Computed values

Formula	Symmetry	lab value	Functional	Result
Cs2NaInH6	R-3m, #166	-	G0W0 with the Bethe-Salpeter equation (from r2SCAN)	G0W0-BSE energy of the first direct exciton 3.45 eV; computed binding energy of the exciton associated with the optical gap 0.40 eV
NiMnO3	P6_322, #182	-	r2SCAN meta-GGA	E_form -1.60 eV per atom
PbLu2F8	C2/m	-	r2SCAN with spin-orbit coupling	r²SCAN spin-splitting energy ΔE at the VBM 0.000 meV; Rashba spin-orbit coupling strength at the top of the valence band in r2SCAN 0.00 eV Å; r2SCAN spin splitting at the conduction band minimum 0.000 meV; Rashba parameter at the conduction band minimum (r2SCAN) 0.00 eV Å; valley splitting Δ_v of the valence band edge at the r²SCAN level 0.000 meV
Cs2ZrSe3	Cmcm, #63	-	DFT (PBE)	E_compound − E_competing phases -81 meV atom⁻¹
strontium iodate	C2/c, #15	Sr(IO3)2 (triclinic, P-1): formation enthalpy -1060 kJ/mol	DFT (PBE)	E_form -1.03 eV per atom
CrWF6	I4/m, #87	-	r2SCAN+U	average volume per atom 14.7 Å^3/atom
NaCu3O4	Pm-3n, #223	-	r2SCAN meta-GGA	average volume per atom 9.9 Å^3/atom
LaCoNi4	P-6m2	LaCoNi4 (CaCu5 type, P6/mmm): formation enthalpy -147.3 kJ/mol (298 K)	r2SCAN meta-GGA	E_form -0.14 eV per atom
Co3In2Sn	P6/mmm	-	r2SCAN meta-GGA	computed E_g 0.00 eV
Hf2TcFe	Fm-3m, #225	-	r2SCAN meta-GGA	E_form -0.30 eV per atom
sodium hydride	Pm-3m, #221	NaH (Fm-3m): cohesive energy 91.8 kcal/mol (298 K); NaH (rock-salt, Fm-3m): density 1.396 g/cm³	r2SCAN meta-GGA	ρ_calc 1.58 g/cm^3; E_compound − E_competing phases 156 meV atom⁻¹; cohesive energy (E_coh) 1.84 eV per atom
silica sodalite (silicon dioxide)	Im-3m, #229	SiO2 (hexagonal): density 2650 kg/m³ (298 K); SiO2 (quartz, P3121): cohesive energy 446 kcal/mol (298 K)	r2SCAN meta-GGA	ρ_calc 1.68 g/cm^3; E_compound − E_competing phases 20 meV atom⁻¹; cohesive energy (E_coh) 6.45 eV per atom